Calculated properties

ordered CaMgSe$_{0.5}$S$_{1.5}$ [#38]; DFT-HSE06 (remark: doubtful: the cell and its end members may not have kept one structure); energy of mixing from CaMgS2 and CaMgSe2 in the Cmcm structure 9.605 meV/atom